Formula, Space group, Case, expt., Functional, Remark, Result
SrMg5, P6/mmm, -, -, r²SCAN+SOC, -, density of electronic states g(E) within roughly 0.2 eV on either side of the Fermi level 0.539 states/eV per atom
LiTl2GaF6, P-3m1, -, -, GGA-PBEsol, -, "orientationally averaged electronic relative permittivity εr,∞ 2.951; directionally averaged long-wavelength refractive index 1.718; refractive index difference ne − no -0.061"
SbP5, Cm, -, -, r²SCAN+D4, -, calculated minimum direct energy gap 0.547 eV
BeHg2ZnTe4, R3m, "biaxial ε∥ = +1.2%, (10-10) plane", -, r²SCAN, -, length of lattice vector a 4.371 Å; c 44.20 Å; mass per unit volume 6.641 g/cc; average nearest-neighbor distance ⟨dNN⟩ 2.652 Å; shortest Te–neighbor distance in the first coordination shell 2.452 Å; largest Te–ligand distance in the first coordination shell 2.822 Å
CrTiTaC3, Imm2, -, -, r²SCAN, -, density of electronic states g(E) within roughly 0.4 eV on either side of the Fermi level 0.301 states/eV per atom; spin polarization near the Fermi level 36.48 %; ω_max(Γ) of the simulation cell 782.0 cm⁻¹; max. atomic spin moment ms 2.236 μ_B
Mg3Zn3S2Se4, Cm, [010] axis strained uniaxially by +1%, -, GGA-PBEsol, -, strain energy per atom 0.432 meV/atom; tension-positive uniaxial stress 0.598 GPa
In2Al2PAs3, P-4m2, -1% biaxial strain in the (110) plane, -, r²SCAN, without LO-TO splitting, highest Γ-point phonon frequency 376 cm⁻¹
RuRh2, Immm, -, -, GGA-PBEsol, -, volume per atom 13.4 Å^3/atom
wurtzite indium nitride, -, +5.4% shear deformation between [1-100] and [11-20], "unstrained InN (wurtzite, P63mc): hole mobility = 30 cm²/(V s) (300 K)", PBEsol on HSE06 bands+SOC, doubtful, directionally averaged hole mobility at 300 K 143.4 cm²/(V s)
vanadium phosphide, I41md, -, -, CHGNet 0.3.0 (machine-learned potential), without LO-TO splitting, highest Γ-point phonon frequency 362 cm⁻¹
HfCo2Ga, Fm-3m, -1% uniaxial strain along [111], unstrained HfCo2Ga (Fm-3m): saturation moment per atom = 0.135 μB (at 4.2 or 5 K), r²SCAN, -, total magnetic moment per atom 0.26 μB per atom
AgZnVO4, I-4, -, -, DFT-LDA, -, G_Hill 14.57 GPa; Young's modulus E in the Hill approximation 40.95 GPa; c11 85.73 GPa; c12 56.26 GPa; c13 69.16 GPa